DFT results

compound; space group; method; mean energy of the longitudinal polar phonons [meV]
scheelite-type calcium molybdate; I4₁/a, no. 88; r2SCAN meta-GGA; 60